Calculated properties

## Th4Ni2C5 (Pmmm), (110) surface, no spin
DFT-r2SCAN results
specific surface energy: 1.12 J/m²

## RbNa2CrO4 (I-42m)
r2SCAN+U results
mass density: 3.31 g/cc
energy above the lowest-energy combination of other phases: 6 meV/atom